Simulation summary

With rVV10, we obtain for monoclinic WTaS₃Se in Pm, No. 6 a D(E) averaged from about 0.4 eV below to about 0.4 eV above EF of 0.489 states/eV per atom.